rev-vdW-DF2 predicts that a neutral native S interstitial in MoReS₂Se₂ in P1 (24-atom cell, μi = μi(pure element)) (remark: doubtful: it includes the strain energy of another functional's geometry) has a defect formation enthalpy ΔHf of 3.02 eV.

GGA-PBEsol predicts that a neutral Pb-on-Ru antisite defect in RuPdZnPb in P4mm (32-atom cell, μi = μi(pure element)) has a defect formation enthalpy ΔHf of 1.31 eV.

rev-vdW-DF2 gives a neutral Cu interstitial defect in TaMoSe₃Te in P3m1 (24-atom cell, μi = μi(pure element)) a defect formation enthalpy ΔHf of 0.66 eV.

GGA-PBEsol gives a neutral Sc-on-In antisite in YSc2InN4 in I-4m2 (32-atom cell, from the pure elements) a defect formation enthalpy ΔHf of -4.50 eV.

GGA-PBEsol gives a neutral O monovacancy (site 5 of 6) in SnSiGeO₆ in P1 (27-atom cell, μi = μi(pure element)) a defect formation enthalpy ΔHf of 4.04 eV.

SevenNet-0 (machine-learned potential) gives a neutral Sn vacancy (site 2 of 3) in SnSiC2 in P3m1 (36-atom cell, from the pure elements) a defect formation enthalpy ΔHf of 4.89 eV.

MACE-MPA-0 (machine-learned potential) predicts that a neutral O monovacancy in rutile (TiO₂) (oxygen-rich, 24 atoms/cell) has a defect formation enthalpy ΔHf of 4.58 eV.

GGA-PBE gives a neutral Ga vacancy (4-fold site) in ScGa3C3 in P63/mmc (56-atom cell, from the pure elements) (remark: doubtful) a defect formation enthalpy ΔHf of 2.93 eV.

GGA-PBEsol gives a neutral Pd interstitial in EuCoPdAl9 in P-6m2 (24-atom cell, from the pure elements) a defect formation enthalpy ΔHf of -0.61 eV.

DFT-LDA predicts that a neutral vanadium monovacancy in rutile VO₂ in P4₂/mnm (oxygen-rich, 24 atoms/cell) has a defect formation enthalpy ΔHf of -2.95 eV.

r²SCAN+D3(BJ) predicts that a neutral Hg monovacancy (site 8 of 8) in Hg₈S₃Se₃Te₂ in P3m1 (48-atom cell, μi = μi(pure element)) (remark: doubtful: it includes the strain energy of another functional's geometry) has a defect formation enthalpy ΔHf of 1.49 eV.

GGA-PBE gives a neutral O monovacancy (site 2 of 2) in BaPbNb₂O₆ in P4/mmm (30-atom cell, μi = μi(pure element)) a defect formation enthalpy ΔHf of 4.80 eV.